1. GaInCu2Se4 (I-4, #82): PET-MAD-S 1.6 (machine-learned potential) enthalpy of mixing ΔH_mix from the I-42m end members CuInSe2 and CuGaSe2 -6.016 meV/atom